First-principles data

IrSiO4 (C2) was studied in r²SCAN, where its density equals 6.93 g/cm³, its energy above competing phases equals 78 meV/atom, its cohesive energy equals 5.77 eV/atom and its states at Fermi level equals 0.21 per eV per atom.